Calculated properties

crystal; space group; system; theory; remark; mean density of states in a window of roughly ±0.4 eV centred on EF [states/eV per atom]
Hf2Zr7; P-62m; -; r2SCAN; -; 1.024
BaPd2AsSb; Fmmm; -; LAK; -; 0.387
Cu2Al3; P-3m1; -; LDA; -; 0.276
Ti5Cu3Al2; P3m1; neutral Al-on-Cu antisite (site 3 of 3), cell size N_atoms = 40; PBEsol; -; 0.869
Au6Ag5Ge; Immm; -; vdW-DF-C09; -; 0.303
HfPd2Te6; P-3m1; substitutional I on the Te site (site 2 of 3), 1 in every 24 substituted; optB88-vdW; -; 0.466
Be12Nb17V; P4/m; -; HSE06; -; 0.768
Nb2Mo3; R-3m; neutral B at an interstitial site, cell size N_atoms = 35; PBEsol; -; 0.565
CuAl2-type AgIn2; -; -; v2-sregTM; doubtful; 0.365
ordered TiTa2.5Nb0.5; I4/mmm; neutral Ta-on-Nb antisite, cell size N_atoms = 32; HSE12s; -; 1.265
BaAu3Si; I4mm; Zn substituting for Au (9-fold site), 1 in 15; PBEsol; -; 0.419
Sr2Pt3InGe4; P-4m2; -; AM05; -; 0.414
Y6C2PS3; C2/m; -; WC; -; 0.170
Al4Zr2C5; C2/m; substitutional Sc on the Zr site, 1 in every 6 substituted; PBEsol; doubtful: it relaxed to a cell whose proportions differ from the given one's by over 8%; 0.181
Ti5Se4; I4/m; substitutional Sr on the Ti site (12-fold site), 1 in every 15 substituted; LDA; -; 0.866
Y4Bi3; I-43d; -; r2SCAN+rVV10+SOC; -; 0.938